ordered MoS1.5Se0.5 (P2_1/m, #11), sheet, 1 layer thick; r²SCAN+D3(BJ); cleavage energy Ecl: 0.44 J m⁻²
ordered Hf0.75Ti0.25S2 (P-3m1, #164), sheet, 1 layer thick; PBE+D3(BJ) (remark: doubtful); cleavage energy Ecl: 0.44 J m⁻²